DFT (PBEsol) predicts that the point defect Vac_Se (q = 0) (next to 1 Ga and 2 In) in a sheet of ordered In0.25Ga0.75Se0.75S0.25 (32-atom supercell) (remark: doubtful) has a conduction band minimum below the vacuum level of 4.23 eV. DFT (PBEsol) predicts that a free-standing 2D crystal of WSTe has a conduction band minimum below the vacuum level of 3.71 eV. r2SCAN+D3(BJ) predicts that orthorhombic MgCd2O3(100) in Cmc21 (15.8 Å thick film) has a conduction band minimum below the vacuum level of 4.60 eV. HSE06 hybrid DFT gives tetragonal AlB2As3(100) in I-4m2 (3.5 Å thick film) a conduction band minimum below the vacuum level of 3.78 eV. HLE17 gives rhombohedral ordered Mg0.8Zn0.2Se(11-20) in R3m (6.2 Å thick film) a conduction band minimum below the vacuum level of 3.84 eV. r2SCAN meta-GGA gives cubic HfS2(001) in Fd-3m (5.1 Å thick film) a conduction band minimum below the vacuum level of 4.36 eV. HSE12s gives monoclinic ordered CaS0.8Se0.2(010) in C2/m (6.0 Å thick film) a conduction band minimum below the vacuum level of 2.32 eV. r2SCAN+rVV10 predicts that orthorhombic Pb4SnSe2Te3(010) in Imm2 (12.6 Å thick film) has a conduction band minimum below the vacuum level of 3.35 eV. r2SCAN+D4 predicts that a free-standing 2D crystal of monoclinic LuSbI6 in C2 (N = 3 layers) has a conduction band minimum below the vacuum level of 3.56 eV. rVV10 gives a free-standing 2D crystal of rhombohedral Nb2Mo2O11 in R-3m (N = 2 layers) a conduction band minimum below the vacuum level of 6.54 eV. r2SCAN meta-GGA gives the (001) surface of Ca3FeN3 in Cmcm (7.4 Å film) a conduction band minimum below the vacuum level of 2.98 eV. r2SCAN+SOC predicts that monoclinic RbNaZnS2(001) in C2/c (10.6 Å thick film) has a conduction band minimum below the vacuum level of 1.91 eV. HSE06 hybrid DFT gives monoclinic BiGaSe3(010) in P21/m (11.7 Å thick film) (remark: doubtful: the cells may differ in a second way, such as a distortion that only some of them made, so their differences needn't come from the stated change) a conduction band minimum below the vacuum level of 4.02 eV. revTPSS gives a free-standing 2D crystal of trigonal InSbSSe2 in P3m1 (N = 2 layers) (remark: doubtful) a conduction band minimum below the vacuum level of 4.43 eV. N12-SX predicts that cubic Cs2CrF6(110) in Fm-3m (9.4 Å thick film) has a conduction band minimum below the vacuum level of 5.45 eV. LAK predicts that hexagonal NaSrBi(10-10) in P-62m (21.6 Å thick film) has a conduction band minimum below the vacuum level of 2.68 eV.